DFT results

## N on O's site near the interface of amorphous SiO2 on amorphous InGaZnO4 (model 2), in the amorphous SiO2, 1.8 Å away from interface 1
r²SCAN results
remark: one site in one model; shallow levels aren't counted
stable charge state at the VBM of amorphous InGaZnO4: 2 e
stable charge q with the Fermi energy at the amorphous InGaZnO4 conduction-band edge: 0.00 e